Computed values

[SCAN0] Nb₂SrBa₃O₉ [P3̄m1], Zr substitutional on Nb, on 1 of 4 sublattice sites: computed widest gap in the density of states around EF = 3.559 eV, computed electronic gap between occupied and empty levels = 0.000 eV, net μ_spin per cell = 1 μ_B, maximum local spin moment = 0.320 μ_B
[PBEsol] Ge₆TeSe₅ [Cm], neutral missing Se atom (site 3 of 3), 36-atom simulation cell, with respect to the elemental phases: formation enthalpy = 2.36 eV
[r2SCAN] ZnCu₂Sr₂(100) [Immm], d_slab = 4.2 Å (remark: doubtful): D(E) averaged from about 0.2 eV below to about 0.2 eV above EF = 0.489 states/eV per atom
[rev-vdW-DF2] InPt₄(001) [Imma], d_slab = 20.8 Å: D(E) averaged from about 0.2 eV below to about 0.2 eV above EF = 0.776 states/eV per atom
[r2SCAN] VLaO₃, (100)-oriented film, around 8 Å in thickness (remark: not the ground state): ionisation energy = 3.57 eV
[DD-RSH-CAM+SOC] Al₃Ga₂As₄Sb [Imm2], neutral antisite As on the Al sublattice (site 1 of 3), simulation box of 30 atoms: computed widest gap in the density of states around EF = 0.479 eV, computed electronic gap between occupied and empty levels = 0.479 eV
[WC] TaLaBa₂O₆ [R3̄], Sr substitutional on Ta, on 1 of 4 sublattice sites (remark: doubtful: it includes the strain energy of another functional's geometry): ΔE_sub = 9.20 eV
[r2SCAN] NiSr₄O₆ [R3̄c], neutral missing Ni atom, simulation box of 44 atoms: computed widest gap in the density of states around EF = 1.268 eV, computed electronic gap between occupied and empty levels = 0.069 eV
[LDA] IrTaSi(110) [Pnma], d_slab = 4.9 Å: D(E) averaged from about 0.2 eV below to about 0.2 eV above EF = 0.544 states/eV per atom
[r2SCAN] Ti₆C₅O(010) [C2/m], d_slab = 13.6 Å: ⟨dNN⟩ = 2.082 Å, vertical distance between the film's topmost and bottommost nuclei = 12.18 Å, minimum nearest-neighbour distance = 2.004 Å
[rMS-RPBEl] SrNiAs2 [Cmcm] (remark: doubtful: it includes the strain energy of another functional's geometry): heat of formation = -0.73 eV/atom
[PET-OMat-S (machine-learned potential)] Al₂RhNb [Cmmm]: compression modulus = 161 GPa
[vdW-DF3-opt1] CuSc₄C₂Sb [P6̄m2], neutral antisite Sb on the Cu sublattice, simulation box of 32 atoms: D(E) averaged from about 0.4 eV below to about 0.4 eV above EF = 0.450 states/eV per atom
[r²SCAN+D4] CdZn3S2Se2 [Cm], (010) surface, 7.9 Å film: conduction band minimum below the vacuum level = 3.68 eV
[HISS] Ga₂Te₅ [I4/m], Cr substitutional on Ga, on 1 of 8 sublattice sites: computed electronic gap between occupied and empty levels = 1.007 eV, net μ_spin per cell = 3 μ_B, maximum local spin moment = 3.640 μ_B
[r2SCAN] Ga₂Cu₂MgSr [P3̄m1]: cell parameter a = 4.284 Å, cell length c = 7.362 Å, ρ_calc = 5.372 g/cm^3, ⟨dNN⟩ = 2.671 Å, minimum nearest-neighbour distance = 2.483 Å